Calculations on cadmium zirconate (R3c) ((10-10) plane strained biaxially by +1%) with PBEsol yield an atomic volume of 13.0 Å³ per atom. Calculations on K2TaBiO6 (potassium tantalum bismuth oxide) (Fm-3m) with r²SCAN+D3(BJ)-ATM yield a lowest optical-branch frequency at the BZ center (negative for an imaginary mode) of 90.62 cm⁻¹ and a Δn (ne − no) of 0.000.